Computed values

wurtzite AlN [P63mc], Cr on Al's site, in its lowest form at each charge | HSE06 (remark: not checked against measurements) | relaxation volume at charge +1, Fermi level at the top of the valence band 0.6 Å³ | relaxation volume (charge state +1, electron reservoir at the CBM) 7.6 Å³ | sensitivity of the defect formation energy to biaxial tensile strain in the (001) plane, charge state +1, electron chemical potential at the VBM 73 meV/% | ∂E_form/∂ε for [100] uniaxial loading with free lateral relaxation, tensile strain positive, charge +1, Fermi energy at the VBM 26 meV/%